Calculated properties

When CuCd2GaS4 (I-42m, no. 121) is calculated with HSE06, the directionally averaged hole effective mass (harmonic mean) is 0.776 m0.